TaGa [P4/mmm] by LDA => mean density of states in a window of roughly ±0.2 eV centred on E_F 0.431 states/eV per atom, ⟨v_F⟩ 6.453 10⁵ m/s
NbReS2Se2 [P3m1] by PBE+D3(BJ) => mean density of states in a window of roughly ±0.2 eV centred on E_F 0.742 states/eV per atom, spin polarisation of the electronic states near the Fermi level 8.51 %, largest local spin magnetic moment μ_spin 0.176 μ_B
CoCu [P-3m1] by LAK => mean density of states in a window of roughly ±0.2 eV centred on E_F 0.427 states/eV per atom, ⟨v_F⟩ 6.265 10⁵ m/s, spin polarisation of the electronic states near the Fermi level -34.49 %, largest local spin magnetic moment μ_spin 1.904 μ_B
L12 NbRu3, at 7.5 GPa by r2SCAN => mean density of states in a window of roughly ±0.2 eV centred on E_F 1.033 states/eV per atom, ⟨v_F⟩ 5.230 10⁵ m/s, Hill shear modulus 145.0 GPa, aggregate Young's modulus Y (VRH) 378.4 GPa, single-crystal elastic constant C11 448.4 GPa, single-crystal elastic constant C12 260.6 GPa
Se [Pbam], at 1 GPa by LDA => mean density of states in a window of roughly ±0.2 eV centred on E_F 0.478 states/eV per atom, ⟨v_F⟩ 9.074 10⁵ m/s
Ti4CN3 [R-3m] by PBEsol => mean density of states in a window of roughly ±0.2 eV centred on E_F 0.360 states/eV per atom
Cs2HfZrBr6 [P-3m1] by r2SCAN => mean density of states in a window of roughly ±0.2 eV centred on E_F 0.487 states/eV per atom
CoAuIn4 [R-3m] by rSCAN => mean density of states in a window of roughly ±0.2 eV centred on E_F 0.556 states/eV per atom
TiNb2CN2 [I4mm] by TPSS => mean density of states in a window of roughly ±0.2 eV centred on E_F 0.407 states/eV per atom
BaLaMn2O6 [P4/mmm], spins ferromagnetic by PBE => mean density of states in a window of roughly ±0.2 eV centred on E_F 0.114 states/eV per atom, spin polarisation of the electronic states near the Fermi level 99.86 %, largest local spin magnetic moment μ_spin 3.170 μ_B
TaSe2 [P63/mmc], on the lattice of TaS2 by PBE+D3(BJ) => mean density of states in a window of roughly ±0.2 eV centred on E_F 0.642 states/eV per atom
tetragonal LaC2 [I4/mmm], at 8 GPa by PBEsol => mean density of states in a window of roughly ±0.2 eV centred on E_F 0.312 states/eV per atom, ⟨v_F⟩ 7.880 10⁵ m/s, direction-averaged Drude plasma frequency 6.075 eV, basal-plane Drude plasma energy ħω_p 5.671 eV, intraband plasma energy for polarisation parallel to the c axis 6.811 eV, ρ_0λ averaged over transport directions 11.78 10⁻¹⁶ Ω m²
TiCl2 [P-3m1], at 1 GPa by PBE+D3(BJ) => mean density of states in a window of roughly ±0.2 eV centred on E_F 0.652 states/eV per atom
ZrCr4N5 [I4/mmm], on the lattice of ZrTi4N5 by LDA => mean density of states in a window of roughly ±0.2 eV centred on E_F 0.825 states/eV per atom, spin polarisation of the electronic states near the Fermi level 30.82 %, largest local spin magnetic moment μ_spin 1.936 μ_B
TiMo5 [P4/mmm], -1% uniaxial strain along [100] by PBE (remark: doubtful: the k-mesh, or the interpolation on it, may be too coarse) => mean density of states in a window of roughly ±0.2 eV centred on E_F 0.550 states/eV per atom
Pb2GeSi5 [Cm] by SCAN (remark: doubtful) => mean density of states in a window of roughly ±0.2 eV centred on E_F 0.059 states/eV per atom